Simulation summary

Crystal, Space group, Case, Method, Remark, Result
Si dangling bond (two O neighbors and one Si neighbor) near the interface between SiO2 and Si0.75Ge0.25(110) pseudomorphically strained to Si, -, 1.4 Å into the amorphous SiO2 from interface 1, TASK, one site in one model; one charge is only metastable; the same calculation in HSE06 missed its lab check, "trap energy E_T − E_V for the +1/0 transition, with respect to the Si0.75Ge0.25 valence band -0.01 eV; trap energy E_T − E_V for the 0/-1 transition, with respect to the Si0.75Ge0.25 valence band 1.16 eV"
monoclinic hafnia, -, "copper at an interstitial site, net spin 0 μB at charge +3 and 1 μB at charge +2", DD-r²SCAN + one-dimensional multiphonon theory with HSE06 coupling, "the host also self-traps holes; the repulsion is overstated; such values missed their lab check badly, and real capture can be far faster", "direct non-radiative multiphonon capture cross-section for holes at room temperature, defect initially in charge state +2 9.8e-20 cm²"
isolated neutral As–Pb atom pair, -, "lowest electronic state found, relative to the separate atoms", scalar-relativistic PBE0, "not checked against measurements; lacks spin-orbit coupling, which matters here", interaction potential at an internuclear distance of 1.8 Å 4.433 eV; interaction potential at an internuclear distance of 2 Å -0.018 eV; interaction potential at an internuclear distance of 2.2 Å -1.687 eV
HfF4(100) with one added HfF4 unit, -, "reaction Hf(hfac)2* + 2 F* → HfF2(hfac)2(g) at the added Hf atom (originally bonded to 6 F), 1.52 nm² cell", HSE06-D3(BJ)//r²SCAN+rVV10, not checked against measurements, desorption energy (E_des) of the etch product 2.40 eV
β-Ga2O3, C2/m, "Mg on Ga's site, on the Ga site with 6 O neighbours at a mean 2.00 Å, net spin 1 μB at charge 0 and 0 μB at charge -1", HSE06, this level is far from its measurements; such energies were too low in their lab check, vertical emission energy for radiative capture of an electron by the defect in charge state 0 2.07 eV
a free-standing (001) film of 2 cation layers cut from monoclinic (P21/c) ZrO2, -, "in-plane lattice relaxed, with areas as cut, bare", one-shot HSE06 on r²SCAN+rVV10 orbitals and geometries, "not checked against measurements; the film left that phase as it relaxed, and what it became depends on the search; the k-mesh can miss a band edge", energy from the valence band maximum to the vacuum level (average of both surfaces) 9.36 eV; χ (mean of both faces) 3.03 eV; calculated energy gap (counting any surface states) 6.33 eV
polar Pca2₁ phase of HfO2 with 6.25 cat.% Dy and compensating vacancies on 1.56% of O sites, -, "stress-free, one quasi-random Hf30Dy2O63 cell, uniform polarization reversal through the tetragonal structure", r²SCAN+rVV10, this method missed its lab check; the tetragonal structure is distorted; real films switch at far lower fields, intrinsic E_c from the steepest slope of the path (forward) 16.5 MV/cm; backward intrinsic coercive field (maximum-slope estimate from the switching path) 12.6 MV/cm
Zn at the coincidence interface of Cu(111) with Ti-terminated TiN(111), -, "one solute atom per 0.66 nm², matched at 4:3 surface cells, rotated by 30°, TiN strained by -2.4% and -2.4%", r2SCAN, "not checked against measurements; an idealized interface, with no sites tried inside the TiN; the conductor would break within itself first", "fracture-surface segregation energy of a solute in Cu, from a bulk substitutional site to the Cu fracture surface, negative if bound -0.25 eV"
InGaZnO4 in a low-density amorphous state at 4.75 g/cm³, -, "Ga atom (bonded to 4 O; 3.57 Å from the defect) at interstitial H (charge -1; as H on metal; nearest metals Ga at 1.6 Å, In at 2.6 Å, Zn at 2.7 Å, In at 3.4 Å and Ga at 3.6 Å)", r2SCAN, "such values missed their lab check; a learned potential made the glass; usually not the lowest form at this charge; the sign means little, as η is near 1", C_Q(⁷¹Ga) -13.0 MHz; asymmetry parameter η of the electric field gradient tensor 0.92
interstitial Ru in Si-rich a-SiN:H (13 at.% H), -, mean over cells' lowest sites, r²SCAN+rVV10 on r²SCAN geometries, "not checked against measurements; the glass is a bond-switching model; a charge between them is left out, as it didn't stay on the guest; inside a band", E(4+/2+) - E_VBM -0.59 eV
Hf0.5Zr0.5O2 in the centrosymmetric orthorhombic Pbcn structure with lanthanum substituting for 12.5% of the cations and fluorine for 6.25% of the anions, -, "stress-free, one quasi-random Hf14Zr14La4O60F4 cell", r²SCAN+rVV10, -, average Bader charge of La 2.18 e; average Bader charge of Hf 2.73 e; average Bader charge of Zr 2.69 e; average Bader charge of F -0.82 e; average Bader charge of O -1.35 e
(111)-oriented silicon in which every top surface atom carries one H atom, -, "etch step (*Si)GeH2F + H(g) → *Si• + GeH3F(g) (H• breaking the last Ge-Si back bond, from the Ge side), 1.15 nm² cell", r²SCAN+rVV10, "its k-points omit Γ, so the gap may be too wide", "highest occupied level of the slab relative to the vacuum level before reaction -5.24 eV; vacuum-aligned LUMO level of the starting slab -3.81 eV; E_HOMO − E_vac of the slab (after the step, any gaseous product desorbed) -5.06 eV; slab LUMO energy vs. vacuum after reaction, with any gas-phase product removed -3.95 eV"
gaseous SiF3(StBu)⁻, -, "doublet, in loosely held pieces, anion of: (tert-butanethiolato)trifluorosilane", ωB97X-D3(BJ), -, net atomic charge of silicon in the Hirshfeld scheme 0.38 e; net charge on each F atom from Hirshfeld population analysis -0.24 e; Hirshfeld spin population on the Si atom 0.00; Hirshfeld spin density on each fluorine atom 0.00
bare Mo(110) slab, -, "reaction [C4H9S]* + MoOCl4 → Cl* + [C4H9S]MoOCl3* at a full inhibitor layer of butanethiol (bound by BuSH → C4H9S* + ½ H2; 5.9 per nm²), 1.54 nm² cell", optB88-vdW//r²SCAN+rVV10, not checked against measurements, "reaction energy to the adsorbed products, relative to the separated reactants -1.58 eV; net reaction energy with reactants and products at infinite separation 0.91 eV"
amorphous SiO2 with 4.1 OH per nm², -, "reaction OH* + triazole → C2H2N3* + H2O (triazole = 1,2,4-triazole), 1.45 nm² cell, gas at 10 Pa", transition-state theory on r²SCAN+rVV10, this method missed its lab check on sticking probabilities; one patch of a glass that a learned potential made; the slab has a lower form, "log10 of the site-normalised net rate (s⁻¹) at 150 °C, parallel reactions not considered -5.2; log10 of the site-normalised net rate (s⁻¹) at 250 °C, parallel reactions not considered -3.7; log10 of the site-normalised net rate (s⁻¹) at 350 °C, parallel reactions not considered -3.4; log10 of the site-normalised net rate (s⁻¹) at 450 °C, parallel reactions not considered -3.1"
gas-phase dissociation SiCl(NHMe)⁻ → SiCl⁻ + NHMe, -, -, ωB97M-V//ωB97X-D3(BJ), not checked against measurements, ΔE of dissociation at 0 K 3.30 eV
[In(C2H3O2)2(H2O)4]⁺ cation in water, -, "octahedral, singlet, ligand bound by 2 carboxyl O; ligand, in any protonation state: acetate", ωB97M-V/SMD//B3LYP-D4 with no outer waters, -, smallest In–O_carboxyl WBI 0.41; highest In–O(carboxyl) Wiberg bond order 0.42; In–O_w Wiberg bond index (min) 0.28; highest Wiberg bond index (WBI) between In and a coordinated water molecule 0.33
amorphous oxide with a metal composition of In:Ga:Zn = 3:1:1, -, "O atom (bonded to 2 In and 2 Ga; 3.24 Å from the defect) at interstitial H (charge -1; as a hydroxyl; nearest metals Zn at 2.3 Å, Zn at 2.5 Å, In at 2.5 Å, In at 2.8 Å and Ga at 3.0 Å)", r2SCAN, "not checked against measurements; a learned potential made the glass; metals trap two of the electrons, and in HSE06 such forms are almost never as stable as charge +1; includes a lasting rearrangement of the glass; without the cell's charged background, about 0.2 eV higher per unit of positive charge; with the core hole its sign may differ", O 1s BE shift (initial state only) vs. mean O BE of the defect-free film 0.62 eV; initial-state O 1s core-level binding energy shift relative to the same atom in the defect-free structure 0.41 eV
2H-molybdenum disulphide, -, cobalt at an interstitial site, DD-RSH-CAM, a lower state may be missing; less sure for a partly filled d or f shell; this method missed its lab check, E(2+/1+) - E_VBM 0.65 eV; E_CBM - E(2+/1+) 0.81 eV
isolated neutral Na–Xe atom pair, -, "lowest electronic state found, positive if the Xe end is positive", scalar-relativistic r²SCAN, -, dipole moment at R = 3.25 Å 2.01 D; dipole moment at R = 3.5 Å 1.49 D; dipole moment at R = 3.75 Å 1.04 D
isolated neutral Ir–Bi atom pair, -, lowest electronic state found, scalar-relativistic r²SCAN, -, energy of the next electron configuration found above the lowest at 0.5 Å separation 0.81 eV; energy of the next electron configuration found above the lowest at 0.7 Å separation 0.92 eV; energy of the next electron configuration found above the lowest at 0.8 Å separation 0.94 eV; energy of the next electron configuration found above the lowest at 0.9 Å separation 0.97 eV; energy of the next electron configuration found above the lowest at 1 Å separation 0.99 eV; energy of the next electron configuration found above the lowest at 1.1 Å separation 0.94 eV
zinc-blende aluminium phosphide, -, "oxygen at the phosphorus position, charge +1, O relaxed off the site", PBEsol, -, smallest eigenvalue of the on-site force-constant matrix of O 5.1 eV/Å²; on-site force constant of O along the intermediate principal axis 10.9 eV/Å²; maximum principal value of the onsite force-constant tensor Φ_ii of the oxygen atom 10.9 eV/Å²
4H-silicon carbide, -, "vacancy-mediated oxygen diffusion on the carbon sublattice, path: the lowest for long-range travel within one plane, charge 0", PBEsol, a rival form or path lies close; not checked against measurements, "migration volume ΔV_m = ∂E_m/∂P 2.2 Å^3; ∂E_m/∂ε_biax in the (001) plane, tensile strain positive -118 meV/%; lower limit over orientations of the slope of hopping barrier versus tensile strain, uniaxial loading along [100] -140 meV/%; maximum strain derivative of the migration barrier over orientations, uniaxial stress along [100] (tensile strain positive) 12 meV/%"
cubic yttria, "Ia-3, #206", "vacant yttrium site, charge -2, spin 1/2, on the Y site with 6 O at a mean 2.28 Å, about C1 symmetry, nucleus: Y with 6 O at 2.23 to 2.32 Å, 2.3 Å from the atom with the most spin", r²SCAN on HSE06 geometries, this charge is never the stable one; the isotropic part lacks core polarization, A_iso(⁸⁹Y) 6.86 MHz; axial component b of the ⁸⁹Y hyperfine tensor (where A∥ = a + 2b) -0.45 MHz
"H-terminated Si(001)-(2×1) apart from the reaction site, with one subsurface Sb atom directly below the reaction site", -, "reaction SiHCl3(g) → SiHCl2* + Cl* (dissociative adsorption) at the two atoms of one dimer (bare Si and bare Si), 2.36 nm² cell", transition-state theory on r²SCAN+rVV10, this method missed its lab check on barriers; a lower path may exist, log10 k_ads→TS (k in s⁻¹) at 800 °C 10.6; log10 k_ads→TS (k in s⁻¹) at 1000 °C 10.9
Cl-doped (10-12)[1-210] symmetric tilt GB in hcp Ru, -, "substituting for Ru 1.9 Å from the boundary plane, one solute atom per 0.69 nm²", r2SCAN, this method missed its lab check, "ΔE_seg (bulk Ru substitutional reference, negative = exothermic segregation) -0.64 eV"
ordered Ga0.125Al0.875N, "Cm, #8", "yttrium at the gallium position, an ordered alloy, in the growth that favours it most, with chemical potentials relative to the elements of -2.89 eV for Y and -0.27 eV for Ga", r²SCAN with HSE06 band edges + a polaron self-interaction correction, not checked against measurements, energy of formation for net charge +1 with the electron chemical potential at the VBM 1.80 eV
the reaction CF3C(O)CC(O)O* → CF2C(O)CC(O)O* + F* on Cu(111), -, -, rev-vdW-DF2, not checked against measurements, ΔE of reaction with adsorbates at infinite separation 0.66 eV
amorphous indium gallium oxide (1:5 In:Ga) with one O replaced by F, -, "at an O site originally bonded to Ga at 1.84 Å, Ga at 1.87 Å, In at 2.09 Å, Fermi level at the conduction band minimum, against ½F2 and ½O2", r2SCAN, a learned potential made the glass; not checked against measurements; one site in one model; includes a lasting rearrangement of the glass, formation energy of the defect in the +1 charge state -0.58 eV
tantalum and nitrogen co-doped monoclinic ZrO2 (P21/c) with cation-site and anion-site dopant fractions of 12.5% and 6.25% respectively, -, "stress-free, one quasi-random Zr28Ta4O60N4 cell", r2SCAN, not checked against measurements, mean optical dielectric constant 5.18
gas-phase dissociative ionization e⁻ + TaF4(OSiMe3) → TaF4 + OSiMe3⁺ (rearranged) + 2 e⁻, -, -, ωB97M-V//ωB97X-D3(BJ), not checked against measurements, "E_th (thermochemical, 0 K) 11.39 eV"
Al(CH3)2ClI adsorbed on the Al-terminated Al3Ti(110) surface, -, -, r²SCAN+rVV10//rev-vdW-DF2, the same calculation in rev-vdW-DF2 missed its lab check, "formation energy (reference states: Al(s), CH4(g), HCl(g), HI(g), H2(g)) -2.47 eV"